First-principles data

- CH3OH(ad) → CH2OH(ad) + H(ad) on Cp/Rh(211) (Cp precoverage 1.7 × 10¹⁴ cm⁻²), 1.78 nm² of surface per periodic cell: rev-vdW-DF2 (remark: this method missed its lab check on clean surfaces' barriers; the search may have missed a lower arrangement of the layer; any barrier to entering the layer is left out) transition-state energy relative to the gas-phase reactant -0.20 eV
- reaction Ir(MeCp)(chd)* → Ir(chd)* + (MeCp)* on Ir(211) precovered with 7.7 NH per nm², 1.82 nm² cell, chd: 1,3-cyclohexadiene: optB88-vdW//rev-vdW-DF2 (remark: the same calculation in rev-vdW-DF2 missed its lab check on clean surfaces' barriers; the barrier may be far too high, as the path may not begin at the reactant's lowest pose) transition-state energy relative to the gas-phase reactant -1.03 eV
- NH3* → NH2* + H* step on the (10-15) facet of Ru precovered with 1.2 DMPD per nm², 1.69 nm² cell, dmpd: 2,4-dimethylpentadienyl: r2SCAN+rVV10//rev-vdW-DF2 (remark: the same calculation in rev-vdW-DF2 missed its lab check on clean surfaces' barriers; any barrier to entering the layer is left out) transition-state energy relative to the gas-phase reactant -0.43 eV
- MoBr4* → MoBr3* + Br* on Mo(110) already carrying 10.7 × 10¹⁴ H adatoms/cm², 1.12 nm² of surface per periodic cell: optB88-vdW//rev-vdW-DF2 (remark: the same calculation in rev-vdW-DF2 missed its lab check on clean surfaces' barriers; any barrier to entering the layer is left out) transition-state energy relative to the gas-phase reactant -4.21 eV
- the reaction SiH4* → SiH3* + H* on Si-terminated PtSi(011) (axes b < a < c) precovered with 17.7 Pt per nm², 1.58 nm² cell: r2SCAN+rVV10//rev-vdW-DF2 (remark: the same calculation in rev-vdW-DF2 missed its lab check on clean surfaces' barriers; the saddle has no imaginary mode on a rigid slab) transition-state energy relative to the gas-phase reactant -0.29 eV
- the reaction Si2Cl6* → SiCl2SiCl3* + Cl* on Si-terminated CoSi2(111) precovered with 8.1 Cl per nm², 1.12 nm² cell: rev-vdW-DF2 (remark: this method missed its lab check on clean surfaces' barriers; the saddle has no imaginary mode on a rigid slab; the surface itself rearranges; the layer rearranges into a higher form than its reference, and a lower one may exist; the saddle is mainly another motion than the bond's breaking) transition-state energy relative to the gas-phase reactant 3.41 eV, change in transition-state energy from the clean surface, with both energies relative to the gas 3.05 eV
- SiH2Br2* dissociation to SiH2Br* and Br* on C54-phase TiSi2(131) with mixed Si/Ti termination (indexed with a < b < c): RPBE//rev-vdW-DF2 (remark: it probably has a faster way to split) transition-state energy relative to the gas-phase reactant -0.71 eV
- SiCl2(CH3)2* dissociation into SiCl2CH3* and CH3* on Ni(111): RPBE//rev-vdW-DF2 (remark: only an estimate, as no saddle converged; further bonds break past the saddle) transition-state energy relative to the gas-phase reactant 1.79 eV
- fragmentation of adsorbed Si3H8 into adsorbed SiH3SiH2SiH2 and one hydrogen adatom on the Si-terminated (112) face of tetragonal WSi2 with silicon predeposited at an areal density of 14.5 atoms/nm², 1.24 nm² of surface per periodic cell: rev-vdW-DF2 (remark: this method missed its lab check on clean surfaces' barriers; the barrier may be far too high, as the path may not begin at the reactant's lowest pose; the search may have missed a lower arrangement of the layer) transition-state energy relative to the gas-phase reactant -0.17 eV, change in transition-state energy from the clean surface, with both energies relative to the gas 0.11 eV
- reaction Al(N(CH3)2)2(Cp)* → Al(N(CH3)2)2* + (Cp)* on Al/Cu-terminated θ-CuAl2(101): optB88-vdW//rev-vdW-DF2 (remark: the same calculation in rev-vdW-DF2 missed its lab check; the saddle has no imaginary mode on a rigid slab) transition-state energy relative to the gas-phase reactant -2.05 eV
- reaction Ru(CO)4* → Ru(CO)3* + CO* on Ru/Si-terminated CsCl-type RuSi(110) precovered with 16.5 Ru per nm², 0.97 nm² of surface per periodic cell: RPBE//rev-vdW-DF2 (remark: the program warned about an electronic state; the top lies below the separated reactants or products) transition-state energy relative to the gas-phase reactant -3.34 eV
- the reaction RuCp2* → Ru(Cp)* + (Cp)* on Al-terminated RuAl(100) precovered with 14.9 Al per nm², 1.61 nm² cell: RPBE//rev-vdW-DF2 (remark: the layer is metastable; DFT didn't follow the whole path) transition-state energy relative to the gas-phase reactant 0.54 eV
- transfer of one chlorine atom from SiHCl3* to the surface, leaving SiHCl2*, on CoSi(100) (Co/Si-terminated, 3.4 preadsorbed CH2CHCH2/nm²), 1.17 nm² of surface per periodic cell: rev-vdW-DF2 (remark: this method missed its lab check on clean surfaces' barriers; the barrier may be too high, as the path starts above the reactants' lowest state; the layer rearranges into a higher form than its reference, and a lower one may exist; the barrier may be too low, as DFT didn't follow the whole path) transition-state energy relative to the gas-phase reactant -0.14 eV, change in transition-state energy from the clean surface, with both energies relative to the gas 0.93 eV
- reaction Mo(C6H6)2* → Mo(cyclo[CCHCHCHCHCH])(C6H6)* + H* on Mo/Si-terminated tetragonal MoSi2(110): RPBE//rev-vdW-DF2 transition-state energy relative to the gas-phase reactant 0.91 eV
- reaction SiCl4* → SiCl3* + Cl* on Ni-terminated δ-Ni2Si(100) (axes b < a < c) precovered with 5.7 Cl per nm², 1.05 nm² of surface per periodic cell: rev-vdW-DF2 (remark: this method missed its lab check on clean surfaces' barriers; any barrier to entering the layer is left out; DFT didn't follow the whole path) transition-state energy relative to the gas-phase reactant 0.04 eV
- SiH2I2* → SiHI2* + H* on Si/Ti-terminated Ti5Si3(0001): r2SCAN+rVV10//rev-vdW-DF2 (remark: the same calculation in rev-vdW-DF2 missed its lab check; run without spin, with rev-vdW-DF2's change with spin added; the program warned about an electronic state; the barrier may be too low, as DFT didn't follow the whole path; it probably has a faster way to split) transition-state energy relative to the gas-phase reactant -2.74 eV
- reaction AlH3(N(CH3)3)* → AlH2(N(CH3)3)* + H* on Al/Sc-terminated Al3Sc(111) precovered with 5.2 I per nm², 1.16 nm² of surface per periodic cell: r2SCAN+rVV10//rev-vdW-DF2 (remark: the same calculation in rev-vdW-DF2 missed its lab check on clean surfaces' barriers) transition-state energy relative to the gas-phase reactant -1.11 eV
- NiCl2(ads) → NiCl(ads) + Cl(ads) on NiSi2(111) (Si termination, Si precoverage 15.6 nm⁻²), 1.15 nm² of surface per periodic cell: rev-vdW-DF2 (remark: this method missed its lab check on clean surfaces' barriers) transition-state energy relative to the gas-phase reactant -3.14 eV, change in transition-state energy from the clean surface, with both energies relative to the gas -0.01 eV
- cyclo[C(CH3)(SiI3)CHCHCHCH]* → (MeCp)* + SiI3* on the Si-terminated HfSi(210) surface (axes b < c < a): optB88-vdW//rev-vdW-DF2 (remark: the same calculation in rev-vdW-DF2 missed its lab check; it probably has a faster way to split; further bonds break past the saddle) transition-state energy relative to the gas-phase reactant -2.03 eV